| compound | space group | case | functional | remark | electron effective mass [m_e] | observed |
|---|---|---|---|---|---|---|
| CI$_{3}$F$_{3}$Ge | C2/m | - | r²SCAN+D3(BJ) | - | 1.16 | - |
| MgZn$_{3}$SeTe$_{3}$ | P3m1 | - | AK13 | - | 0.27 | - |
| MnZn$_{3}$Te$_{2}$Se$_{2}$ | Cmm2 | - | vdW-DF-cx | not the ground state; doubtful | 0.99 | - |
| HfZrTi$_{2}$O$_{8}$ | Cm | -2.4% biaxial strain in the (001) plane, other dimensions held | GGA-PBEsol | - | 0.90 | - |
| CaO | P63/mmc | - | r²SCAN+SOC | - | 0.84 | CaO (phase not stated): electron mass = 0.5 m_e (700 K, Hall mobility) |
| Mo2S2SeTe | P3m1 | -2% biaxial strain in the (0001) plane | r²SCAN+rVV10 | - | 0.54 | - |
| Sr4ZnCdSi4O2S12 | P-4 | - | r²SCAN+rVV10 | - | 0.41 | - |
| PbZn2O3 | Immm | at 2.5 GPa | TASK | - | 0.82 | - |
| PbSnMgSe$_{3}$ | I4mm | - | r²SCAN+SOC | - | 0.19 | - |
| HRhS$_{2}$ | Pmn2$_{1}$ | - | DFT-LDA | doubtful | 0.29 | - |
| Al4Se3S | P3m1 | - | r²SCAN+rVV10 | - | 0.66 | - |
| RbAsF4 | C2 | - | GGA-PBEsol | - | 1.71 | - |
| C$_{7}$H$_{6}$N$_{4}$Se | P$\bar{1}$ | - | DFT-LDA | doubtful | 6.47 | - |
| LiNbO3-type zinc metastannate | R3c | - | GGA-PBEsol | - | 0.19 | - |
| CH$_{4}$N$_{2}$O | P$\bar{4}$2$_{1}$m | at 3 GPa | r²SCAN+D3(BJ) | - | 0.75 | - |
| CB$_{4}$Cl$_{6}$O | R3m | +1.5% shear strain between [11-20] and [0001] | TASK | doubtful | 5.75 | - |
| TiMnO4 | P21/c | +2% biaxial strain in the (001) plane, other dimensions held | GGA-PBEsol | doubtful | 0.60 | - |
| Ag2ZnCl4 | Ama2 | - | GGA-PBEsol | - | 0.38 | - |
| indium monosulfide (InS) | Pnnm | - | mBEEF | - | 0.41 | electron mass = 0.4 m_e (orthorhombic) |
| thortveitite-type scandium disilicate | - | at 10 GPa | r2SCAN meta-GGA | - | 1.88 | - |
| BaPbHf$_{2}$O$_{6}$ | Pmm2 | +2.25% shear strain between [001] and [010] | vdW-DF-cx | - | 0.92 | - |
| SnH$_{3}$Cl | Cmc2$_{1}$ | at 1 GPa | rev-vdW-DF2 | - | 0.43 | - |
| Sr$_{3}$PbS$_{4}$ | P4/mmm | - | GGA-PBEsol | - | 0.20 | - |
| Ca$_{2}$AuO$_{2}$Cl | R$\bar{3}$m | +2% biaxial strain in the (0001) plane, other dimensions held | r2SCAN meta-GGA | - | 0.60 | - |
| CH$_{2}$ClI | Pna2$_{1}$ | - | PBEsol+D3(BJ) | - | 1.63 | - |
| guanajuatite (bismuth selenide) | - | +0.75% biaxial strain in the (001) plane | r2SCAN meta-GGA | - | 0.31 | unstrained Bi2Se3 (trigonal, R-3m): electron mass = 0.15 m_e (density-of-states) |
| BaSrLaBiO$_{6}$ | Cm | - | DFT-LDA | - | 0.50 | - |
| Cu$_{2}$ZnSiSSe$_{3}$ | Cc | - | r2SCAN meta-GGA | - | 0.16 | - |
| silicon carbide (SiC) | P3m1 | +2% biaxial strain in the (11-20) plane, other dimensions held | GGA-PBEsol | - | 0.35 | unstrained SiC (α, P63mc): electron mass = 0.6 m_e (averaged effective mass) |
| Mg$_{3}$Cd$_{2}$HgTe$_{6}$ | Cm | -3% uniaxial strain along [100] | GGA-PBEsol | - | 0.10 | - |
| GeSSe | P6$_{3}$mc | - | HSE06 hybrid DFT | - | 0.28 | - |
| Li$_{5}$HF$_{4}$ | R$\bar{3}$m | +4.5% biaxial strain in the (0001) plane | r2SCAN meta-GGA | - | 0.76 | - |